{"compound": "low-density amorphous InGaZnO4 (5.53 g/cm³)", "system": "Zn atom (bonded to 4 O at 1.92 to 2.07 Å), defect-free, melt-quenched sample 7", "method": "DFT-r2SCAN", "remark": "such values missed their lab check; a learned potential made the glass", "⁶⁷Zn NQCC (C_Q) [MHz]": 20.6, "electric field gradient asymmetry parameter": 0.81}